Calculated properties

Compound & Space group & measured & Method & Result \\
\hline
RhTe & P63/mmc & - & r2SCAN+rVV10 & crystal density 9.68 g/cm³; E_compound − E_competing phases 51 meV atom⁻¹; cohesive energy of the solid 4.48 eV per atom; electronic DOS g(EF) 0.59 per eV per atom \\
orthorhombic BaMg2Se3 & Immm, No. 71 & - & r2SCAN+rVV10 & crystal density 4.48 g/cm³; E_compound − E_competing phases 34 meV atom⁻¹; cohesive energy of the solid 4.08 eV per atom \\
orthorhombic Y3Zn6Ga5 & Immm, No. 71 & - & r2SCAN meta-GGA & crystal density 6.70 g/cm³; E_compound − E_competing phases 23 meV atom⁻¹; cohesive energy of the solid 3.04 eV per atom; electronic DOS g(EF) 0.28 per eV per atom \\
Ti2TlC MAX phase & - & density 8.63 g/cm³ (theoretical density from lattice parameters) & r2SCAN meta-GGA & crystal density 8.49 g/cm³; cohesive energy of the solid 5.45 eV per atom; electronic DOS g(EF) 0.283 per eV per atom \\
K2Hg(SO3)2 & R-3m & - & r2SCAN meta-GGA & crystal density 2.82 g/cm³; cohesive energy of the solid 3.74 eV per atom \\
monoclinic Tl2ZrS3 & P21/m, No. 11 & - & r2SCAN meta-GGA & crystal density 6.32 g/cm³; E_compound − E_competing phases -17 meV atom⁻¹; cohesive energy of the solid 4.30 eV per atom \\
rhombohedral Ca3Cu2S2F4 & R-3m, No. 166 & - & optB86b-vdW & crystal density 3.86 g/cm³; E_compound − E_competing phases 26 meV atom⁻¹ \\
cubic TbTaOs2 & Fm-3m, No. 225 & - & r2SCAN meta-GGA & crystal density 17.08 g/cm³; E_compound − E_competing phases 126 meV atom⁻¹; electronic DOS g(EF) 0.13 per eV per atom \\
orthorhombic ZrGeO4 & Cmmm, No. 65 & - & r2SCAN meta-GGA & crystal density 5.67 g/cm³; E_compound − E_competing phases 146 meV atom⁻¹; cohesive energy of the solid 6.14 eV per atom \\
monoclinic Ag2Mo2O7 & P21/c, No. 14 & - & r2SCAN meta-GGA & crystal density 5.82 g/cm³; E_compound − E_competing phases -2 meV atom⁻¹; cohesive energy of the solid 4.95 eV per atom \\
monoclinic SnI2Cl6 & C2/m, No. 12 & - & optB86b-vdW & crystal density 3.41 g/cm³; E_compound − E_competing phases 50 meV atom⁻¹ \\
TlScTe2 & R-3m & - & r2SCAN+rVV10 & crystal density 6.73 g/cm³; E_compound − E_competing phases -57 meV atom⁻¹; cohesive energy of the solid 3.97 eV per atom \\